Computed values

Within ωB97M-V//ωB97X-D3(BJ), the gas-phase electron-impact dissociative ionization Ni(CO)(PF3) + e⁻ → CO⁺ + Ni(PF3) + 2e⁻ (remark: not checked against measurements) is found to have a thermochemical threshold energy at 0 K of 15.89 eV.

Within r2SCAN-D4//ωB97X-D3(BJ), the gas-phase dissociative electron attachment e⁻ + Zr(NH2)3 → Zr(NH2)2 + NH2⁻ (remark: not checked against measurements; a ground state's spin is unsure) is found to have a thermochemical threshold energy at 0 K of 3.87 eV.

Within r2SCAN-D4//ωB97X-D3(BJ), the gas-phase dissociative electron attachment e⁻ + SnMe3(dmae) → SnMe3 + dmae⁻ (dmae: 2-dimethylaminoethoxo) (remark: not checked against measurements) is found to have a thermochemical threshold energy at 0 K of 1.67 eV.

the gas-phase dissociative ionization e⁻ + SiMe2(NiPr2) → SiMe2⁺ + NiPr2 + 2 e⁻ was studied in B2GP-PLYP-D3(BJ)//ωB97X-D3(BJ) (remark: not checked against measurements), where its thermochemical threshold energy at 0 K equals 10.49 eV.